First-principles data

r²SCAN molecular dynamics predicts that the recoil ejection of ZnF from the surface of fluorine-modified wurtzite ZnO(10-10) (formerly bare, O substituted by 2 F, 0.7 per nm²) (8.314 eV recoil along the outward surface normal applied to ZnF as a unit, bridging ligands included, 2 Zn-O, 1 Zn-F and 1 F-Zn surface bonds, Zn 1.36 Å beneath the topmost atom, 1.34 nm² supercell, T = 0 K, single MD trajectory) has a maximum restoring force on ZnF of 3.76 eV/Å, an outward normal displacement Δz of ZnF at the force maximum of 0.840 Å, an outgoing polar angle θ_out of ZnF at the point of escape of 14 degrees, a lateral kinetic energy of ZnF as it clears the surface of 0.04 eV, an internal kinetic energy of ZnF at the moment of escape of 0.29 eV and an E_k(slab) when the ZnF gets clear of the surface of 1.30 eV.